Simulation summary

Formula	Case	Theory	Remark	Reaction energy for separately adsorbed reactants and products [eV]
CH2CH* dissociation to CH2C* + H* at the (111) surface of molybdenum	-	r2SCAN+rVV10//rev-vdW-DF2	not checked against measurements	-0.49
reaction Ru(Me-amd)2* → Ru(CH3NC(CH3)NCH2)(Me-amd)* + H* on Ru(0001)	Me-amd: N,N'-dimethylacetamidinate	RPBE//rev-vdW-DF2	this method puts whole depositions too far uphill	-0.28